Computed values

MnCo2CuN [P2/m], Cd substituting for Cu, 1 in 6; r2SCAN+rVV10 (remark: doubtful: it includes the strain energy of another functional's geometry); energy of substitution 0.08 eV
ordered Sr$_{1.5}$Ca$_{1.5}$Ga$_2$P$_4$ [C2]; r2SCAN+D3(BJ) (remark: doubtful: it includes the strain energy of another functional's geometry); formation energy -1.05 eV atom⁻¹
ordered GeS$_{0.5}$Se$_{0.5}$ [P3m1], Sb$_\text{Se}$ defect, 1 out of 9; HSE06 hybrid DFT (remark: doubtful: it includes the strain energy of another functional's geometry); energy of substitution 1.05 eV
Mn$_2$Fe(110) surface [C2/m], film thickness 11.7 Å; SOGGA (remark: doubtful); net magnetization 0.12 μB/atom
ordered MgIn$_{0.8}$Ga$_{0.2}$ [P4/mmm], neutral V$_\text{In}$ defect (site 2 of 2), relative to the pure elements, supercell of 40 atoms; SOGGA (remark: doubtful: it includes the strain energy of another functional's geometry); energy of formation 1.12 eV
MgCu$_6$Si$_2$ [P4/mmm], neutral V$_\text{Mg}$ defect, relative to the pure elements, supercell of 36 atoms; HSE06 hybrid DFT (remark: doubtful: it includes the strain energy of another functional's geometry); energy of formation 1.99 eV
InP, Ru$_\text{In}$ defect, 1 out of 16; DFT-LDA (remark: doubtful: it includes the strain energy of another functional's geometry); energy of substitution 1.59 eV
Si4As3NO2 [P1]; HSE06 hybrid DFT; mass density 3.534 g/cc; average nearest-neighbor distance 1.860 Å; lattice parameter a 5.523 Å; unit cell dimension b 5.827 Å; unit cell dimension c 6.197 Å; N–neighbour distance averaged over the 3 closest atoms 1.766 Å